DFT results

Q: What does rev-vdW-DF2 give for the reaction Al(CH3CH(CH2)CH3)3* → Al(CH3CH(CH2)CH3)2* + CH3CH(CH2)CH3* on Al/Sc-terminated Al3Sc(111) precovered with 5.4 I per nm² (2.03 nm² cell) (remark: the saddle has no imaginary mode on a rigid slab)?
A: The Al–C distance in the transition state, breaking bond is 3.09 angstrom, the q_ads(TS), net Bader charge is -0.06 e and the ΔZPE‡ (forward) is -0.01 eV.

Task: estimate the rev-vdW-DF2 result for the reaction Al(CH3CH(CH2)CH3)2(Cp)* → Al(CH3CH(CH2)CH3)2* + (Cp)* on Al/Ru-terminated RuAl(110).
Answer: Al–C distance in the transition state, breaking bond 2.77 angstrom, magnitude of the TS imaginary frequency with the slab atoms held fixed 127 cm⁻¹, q_ads(TS), net Bader charge -0.04 e and ΔZPE‡ (forward) 0.03 eV

Task: estimate the rev-vdW-DF2 result for the reaction AlH2(EtCp)* → AlH2* + (EtCp)* on Al-terminated Ni2Al3(10-11).
Answer: Al–C distance in the transition state, breaking bond 2.64 angstrom, magnitude of the TS imaginary frequency with the slab atoms held fixed 74 cm⁻¹, q_ads(TS), net Bader charge -1.35 e and ΔZPE‡ (forward) 0.02 eV